DFT results

molybdenum substituted for one silicon atom 4.2 Å beneath the silicon-terminated (011) surface of RhSi with the MnP-type structure (axis convention b < a < c) was studied in rev-vdW-DF2 (remark: a whole plane shifted sideways, so it may depend on the slab's size), where its vertical position of Mo above the clean surface's outermost atoms equals -4.21 angstrom, its off-site displacement of Mo equals 0.47 angstrom, its minimum Mo–Rh interatomic distance equals 2.40 angstrom, its minimum Mo–Si interatomic distance equals 2.75 angstrom, its net Bader charge of Mo equals 0.93 e and its largest shift in a host atom's position equals 0.53 angstrom.

Mo in place of one Si atom in the top plane of the Si-terminated C54-TiSi2(111) surface (axes a < b < c) was studied in rev-vdW-DF2 (remark: the clean surface is partly reconstructed), where its vertical position of Mo above the clean surface's outermost atoms equals -0.06 angstrom, its off-site displacement of Mo equals 0.21 angstrom, its minimum Mo–Si interatomic distance equals 2.39 angstrom, its minimum Mo–Ti interatomic distance equals 2.47 angstrom, its net Bader charge of Mo equals -0.39 e and its largest shift in a host atom's position equals 0.21 angstrom.

Within rev-vdW-DF2, a single molybdenum atom substituted into the aluminum lattice 4.7 Å beneath the (111) face is found to have a vertical position of Mo above the clean surface's outermost atoms of -4.81 angstrom, an off-site displacement of Mo of 0.11 angstrom, a minimum Mo–Al interatomic distance of 2.78 angstrom, a net Bader charge of Mo of -1.30 e and a largest shift in a host atom's position of 0.16 angstrom.

Within rev-vdW-DF2, substitutional Mo at the Si site 0.3 Å below the Ni/Si-terminated NiSi(111) surface (unit cell with b < a < c, Mo leaves the site during geometry optimization) is found to have a vertical position of Mo above the clean surface's outermost atoms of -0.12 angstrom, an off-site displacement of Mo of 0.92 angstrom, a minimum Mo–Ni interatomic distance of 2.35 angstrom, a minimum Mo–Si interatomic distance of 2.51 angstrom, a net Bader charge of Mo of 0.51 e and a largest shift in a host atom's position of 0.34 angstrom.